Computed values

Calculations on Cu2MnPaO6 (P1) with r2SCAN+U yield a maximum spin moment within an atomic sphere of 3.32 μB.